Computed values

compound, functional, remark, result
In0.5625Ga0.4375P/GaAs0.4375P0.5625 on GaAs(001), HSE06 + SOC, -, conduction band offset Ec(GaAs0.4375P0.5625) − Ec(In0.5625Ga0.4375P) 0.145 eV; valence band offset Ev(In0.5625Ga0.4375P) − Ev(GaAs0.4375P0.5625) -0.269 eV; computed bandgap of In0.5625Ga0.4375P 1.835 eV; computed bandgap of GaAs0.4375P0.5625 1.711 eV
Si0.9375Sn0.0625/Si0.40625Ge0.59375 on Si(001), HSE06 + SOC, -, conduction band offset Ec(Si0.40625Ge0.59375) − Ec(Si0.9375Sn0.0625) 0.233 eV; valence band offset Ev(Si0.9375Sn0.0625) − Ev(Si0.40625Ge0.59375) -0.366 eV; computed bandgap of Si0.9375Sn0.0625 0.846 eV; computed bandgap of Si0.40625Ge0.59375 0.713 eV
Al0.5Ga0.5As0.125Sb0.875/In0.875Ga0.125As on In0.8125Ga0.1875As(001), HSE06 + SOC, -, conduction band offset Ec(In0.875Ga0.125As) − Ec(Al0.5Ga0.5As0.125Sb0.875) -1.264 eV; valence band offset Ev(Al0.5Ga0.5As0.125Sb0.875) − Ev(In0.875Ga0.125As) 0.405 eV; computed bandgap of Al0.5Ga0.5As0.125Sb0.875 1.210 eV; computed bandgap of In0.875Ga0.125As 0.350 eV
In0.3125Al0.1875Ga0.5N/InxGa1−xN (x = 0.125) heterojunction on a (0001) In0.125Ga0.875N substrate, HSE06 + SOC, -, conduction band offset Ec(In0.125Ga0.875N) − Ec(In0.3125Al0.1875Ga0.5N) 0.258 eV; computed bandgap of In0.3125Al0.1875Ga0.5N 2.345 eV; computed bandgap of In0.125Ga0.875N 2.689 eV
In0.6875Al0.25Ga0.0625P/Si1−xGex (x = 0.875) heterojunction on a (110) Ge substrate, HSE06 + SOC, this method failed a lab check: barrier for electrons, conduction band offset Ec(Si0.125Ge0.875) − Ec(In0.6875Al0.25Ga0.0625P) -0.324 eV
In0.25Al0.75P0.125Sb0.875/Al0.8125Ga0.1875As0.125Sb0.875 heterojunction on a (001) GaSb substrate, HSE06 + SOC, -, conduction band offset Ec(Al0.8125Ga0.1875As0.125Sb0.875) − Ec(In0.25Al0.75P0.125Sb0.875) -0.006 eV; valence band offset Ev(In0.25Al0.75P0.125Sb0.875) − Ev(Al0.8125Ga0.1875As0.125Sb0.875) 0.044 eV; computed bandgap of In0.25Al0.75P0.125Sb0.875 1.388 eV; computed bandgap of Al0.8125Ga0.1875As0.125Sb0.875 1.425 eV
GaAs0.625P0.125Sb0.25/Al0.125Ga0.875As0.9375Sb0.0625 on In0.0625Ga0.9375As(001), HSE06 + SOC, -, conduction band offset Ec(Al0.125Ga0.875As0.9375Sb0.0625) − Ec(GaAs0.625P0.125Sb0.25) -0.041 eV; valence band offset Ev(GaAs0.625P0.125Sb0.25) − Ev(Al0.125Ga0.875As0.9375Sb0.0625) 0.277 eV; computed bandgap of GaAs0.625P0.125Sb0.25 1.049 eV; computed bandgap of Al0.125Ga0.875As0.9375Sb0.0625 1.286 eV
AlAs/Al0.3125Ga0.6875As0.875Sb0.125 on AlAs0.9375P0.0625(001), HSE06 + SOC, -, conduction band offset Ec(Al0.3125Ga0.6875As0.875Sb0.125) − Ec(AlAs) 0.152 eV; valence band offset Ev(AlAs) − Ev(Al0.3125Ga0.6875As0.875Sb0.125) -0.649 eV; computed bandgap of AlAs 1.974 eV; computed bandgap of Al0.3125Ga0.6875As0.875Sb0.125 1.478 eV
aluminum arsenide/InxGa1−xAs (x = 0.125) heterojunction on a (001) GaP0.5625Sb0.4375 substrate, HSE06 + SOC, -, conduction band offset Ec(In0.125Ga0.875As) − Ec(AlAs) -0.334 eV; valence band offset Ev(AlAs) − Ev(In0.125Ga0.875As) -0.565 eV; computed bandgap of AlAs 1.895 eV; computed bandgap of In0.125Ga0.875As 0.996 eV
In0.4375Al0.1875Ga0.375As0.625P0.375/aluminum arsenide heterojunction on a (001) GaAs substrate, HSE06 + SOC, -, conduction band offset Ec(AlAs) − Ec(In0.4375Al0.1875Ga0.375As0.625P0.375) 0.099 eV; valence band offset Ev(In0.4375Al0.1875Ga0.375As0.625P0.375) − Ev(AlAs) 0.396 eV; computed bandgap of In0.4375Al0.1875Ga0.375As0.625P0.375 1.477 eV; computed bandgap of AlAs 1.971 eV
Si1−xGex (x = 0.71875)/silicon heterojunction on a (001) Si substrate, HSE06 + SOC, -, conduction band offset Ec(Si) − Ec(Si0.28125Ge0.71875) -0.260 eV; valence band offset Ev(Si0.28125Ge0.71875) − Ev(Si) 0.753 eV; computed bandgap of Si0.28125Ge0.71875 0.630 eV; computed bandgap of Si 1.123 eV
ZnxMg1−xS (x = 0.875)/zinc sulfide heterojunction on a (001) ZnS0.9375Se0.0625 substrate, HSE06 + SOC, -, conduction band offset Ec(ZnS) − Ec(Zn0.875Mg0.125S) 0.020 eV; valence band offset Ev(Zn0.875Mg0.125S) − Ev(ZnS) -0.127 eV; computed bandgap of Zn0.875Mg0.125S 3.470 eV; computed bandgap of ZnS 3.363 eV
HgxZn1−xTe (x = 0.0625)/cadmium selenide heterojunction on a (110) GaSb substrate, HSE06 + SOC, -, conduction band offset Ec(CdSe) − Ec(Hg0.0625Zn0.9375Te) -1.198 eV; valence band offset Ev(Hg0.0625Zn0.9375Te) − Ev(CdSe) 0.813 eV; computed bandgap of Hg0.0625Zn0.9375Te 1.774 eV; computed bandgap of CdSe 1.389 eV
GaSb/Al0.25Ga0.75As0.25Sb0.75 on InAs(001), HSE06 + SOC, -, conduction band offset Ec(Al0.25Ga0.75As0.25Sb0.75) − Ec(GaSb) -0.074 eV; valence band offset Ev(GaSb) − Ev(Al0.25Ga0.75As0.25Sb0.75) 0.193 eV; computed bandgap of GaSb 0.610 eV; computed bandgap of Al0.25Ga0.75As0.25Sb0.75 0.729 eV
In0.6875Al0.3125As/InAs0.9375P0.0625 on InAs(001), HSE06 + SOC, -, conduction band offset Ec(InAs0.9375P0.0625) − Ec(In0.6875Al0.3125As) -0.365 eV; valence band offset Ev(In0.6875Al0.3125As) − Ev(InAs0.9375P0.0625) -0.043 eV; computed bandgap of In0.6875Al0.3125As 0.749 eV; computed bandgap of InAs0.9375P0.0625 0.340 eV
KxAg1−xTaO3 (x = 0.5)/strontium stannate heterojunction on a (001) AgTaO3 substrate, a dielectric-dependent hybrid + SOC, this method failed a lab check: barrier for electrons, conduction band offset Ec(SrSnO3) − Ec(K0.5Ag0.5TaO3) 0.230 eV
In0.1875Al0.8125As0.5625Sb0.4375/Al0.0625Ga0.9375As0.75Sb0.25 heterojunction on a (001) InP substrate, HSE06 + SOC, -, conduction band offset Ec(Al0.0625Ga0.9375As0.75Sb0.25) − Ec(In0.1875Al0.8125As0.5625Sb0.4375) -0.594 eV; valence band offset Ev(In0.1875Al0.8125As0.5625Sb0.4375) − Ev(Al0.0625Ga0.9375As0.75Sb0.25) -0.267 eV; computed bandgap of In0.1875Al0.8125As0.5625Sb0.4375 1.549 eV; computed bandgap of Al0.0625Ga0.9375As0.75Sb0.25 0.688 eV
Hg0.3125Zn0.6875Se0.9375Te0.0625/Hg0.3125Cd0.6875S0.875Te0.125 heterojunction on a (001) InP substrate, HSE06 + SOC, -, conduction band offset Ec(Hg0.3125Cd0.6875S0.875Te0.125) − Ec(Hg0.3125Zn0.6875Se0.9375Te0.0625) -0.293 eV; valence band offset Ev(Hg0.3125Zn0.6875Se0.9375Te0.0625) − Ev(Hg0.3125Cd0.6875S0.875Te0.125) 0.242 eV; computed bandgap of Hg0.3125Zn0.6875Se0.9375Te0.0625 1.168 eV; computed bandgap of Hg0.3125Cd0.6875S0.875Te0.125 1.118 eV
GaSb/In0.1875Al0.8125Sb on In0.4375Al0.5625Sb(110), HSE06 + SOC, a layer has next to no gap, conduction band offset Ec(In0.1875Al0.8125Sb) − Ec(GaSb) 0.869 eV; valence band offset Ev(GaSb) − Ev(In0.1875Al0.8125Sb) 0.423 eV; computed bandgap of GaSb -0.025 eV; computed bandgap of In0.1875Al0.8125Sb 1.267 eV
AlAs1−xPx (x = 0.875)/AlxGa1−xP (x = 0.6875) heterojunction on a (110) GaP substrate, HSE06 + SOC, -, conduction band offset Ec(Al0.6875Ga0.3125P) − Ec(AlAs0.125P0.875) 0.196 eV; valence band offset Ev(AlAs0.125P0.875) − Ev(Al0.6875Ga0.3125P) -0.051 eV; computed bandgap of AlAs0.125P0.875 2.050 eV; computed bandgap of Al0.6875Ga0.3125P 2.195 eV
AlAs1−xSbx (x = 0.125)/Al0.3125Ga0.6875As0.75Sb0.25 heterojunction on a (110) AlAs0.875Sb0.125 substrate, HSE06 + SOC, -, conduction band offset Ec(Al0.3125Ga0.6875As0.75Sb0.25) − Ec(AlAs0.875Sb0.125) 0.117 eV; valence band offset Ev(AlAs0.875Sb0.125) − Ev(Al0.3125Ga0.6875As0.75Sb0.25) -0.532 eV; computed bandgap of AlAs0.875Sb0.125 1.746 eV; computed bandgap of Al0.3125Ga0.6875As0.75Sb0.25 1.331 eV
AlSb/In0.5625Ga0.4375Sb on In0.0625Al0.9375Sb(001), HSE06 + SOC, -, conduction band offset Ec(In0.5625Ga0.4375Sb) − Ec(AlSb) -0.693 eV; valence band offset Ev(AlSb) − Ev(In0.5625Ga0.4375Sb) -0.578 eV; computed bandgap of AlSb 1.504 eV; computed bandgap of In0.5625Ga0.4375Sb 0.233 eV
SrSnxTi1−xO3 (x = 0.5)/SrxPb1−xTiO3 (x = 0.5) heterojunction on a (001) SrTiO3 substrate, a dielectric-dependent hybrid + SOC, this method failed a lab check: barrier for electrons, conduction band offset Ec(Sr0.5Pb0.5TiO3) − Ec(SrSn0.5Ti0.5O3) -1.318 eV
AlAs1−xPx (x = 0.5625)/GaP1−xSbx (x = 0.125) heterojunction on a (110) GaAs substrate, HSE06 + SOC, -, conduction band offset Ec(GaP0.875Sb0.125) − Ec(AlAs0.4375P0.5625) 0.241 eV; valence band offset Ev(AlAs0.4375P0.5625) − Ev(GaP0.875Sb0.125) -0.666 eV; computed bandgap of AlAs0.4375P0.5625 1.989 eV; computed bandgap of GaP0.875Sb0.125 1.564 eV